{"compound": "InGaZnO4 (amorphous, quench rate = 3 K/ps)", "system": "O atom (bonded to 3 In and 1 Zn at 1.97 to 2.29 Å), pristine structure from quench run 1", "method": "LAK on r2SCAN geometries", "remark": "such values missed their lab check; a learned potential made the glass", "quadrupole coupling C_Q of ¹⁷O [MHz]": 1.49}